gaseous Co(CO)(NO), name: carbonyl(nitrosyl)cobalt
functional: ωB97M-V//ωB97X-D3(BJ)
remark: spin-contaminated; not a one-electron transition, so may not be a spectrum's first strong band
Co 3d share of the orbital emptied by vertical ionization: 94 %
Co 4s share of the orbital emptied by vertical ionization: 5 %
root-mean-square radius of the orbital emptied by vertical ionization: 0.8 Å

gaseous CoCp(CO)(N2), name: carbonyl(cyclopentadienyl)(dinitrogen)cobalt
functional: ωB97M-V//ωB97X-D3(BJ)
remark: a ground state's spin is unsure
Co 3d share of the orbital emptied by vertical ionization: 64 %
C 2p share of the orbital emptied by vertical ionization: 21 %
N 2p share of the orbital emptied by vertical ionization: 8 %
root-mean-square radius of the orbital emptied by vertical ionization: 1.5 Å

gaseous CoS, name: cobalt monosulfide
functional: ωB97M-V//ωB97X-D3(BJ)
Co 3d share of the orbital emptied by vertical ionization: 72 %
Co 4s share of the orbital emptied by vertical ionization: 23 %
S 3p share of the orbital emptied by vertical ionization: 4 %
root-mean-square radius of the orbital emptied by vertical ionization: 1.1 Å